| Compound | Space group | Theory | Formation energy [eV per atom] |
|---|---|---|---|
| Nb12N13 | I-4m2, #119 | r²SCAN | -1.28 |
| Li4Mg2Bi2Se | P-3m1 | r2SCAN+rVV10 | -0.79 |
| Hg2AgCsSi2Te6 | P-1, #2 | r2SCAN+rVV10 | -0.31 |
| Be8CaN6 | C2/m, #12 | r²SCAN | -1.18 |
| ZrBS | Cmcm, #63 | r2SCAN+rVV10 | -1.16 |
| Zr3SnC2Sb | P21/m | r²SCAN | -0.75 |
| W4ReSi10 | I4/mmm | r²SCAN | -0.29 |
| Sn29Ni16La12Sr4Sb3 | Cmm2, #35 | PBEsol | -0.66 |